Calculated properties

At the PBEsol level, neutral antisite strontium on the aluminum sublattice in cubic Laves phase Al2Sr (calculated in a cell of 48 atoms) (remark: doubtful: the average over energy may be far from the value at the Fermi level itself, and can even change the other way) shows an electronic density of states near the Fermi level (within about 0.4 eV) of 0.538 states/eV per atom. At the PBE level, a neutral missing hafnium atom (next to 6 N) in CHf3N2 (P-3m1) (calculated in a cell of 24 atoms) shows an electronic density of states near the Fermi level (within about 0.4 eV) of 0.169 states/eV per atom.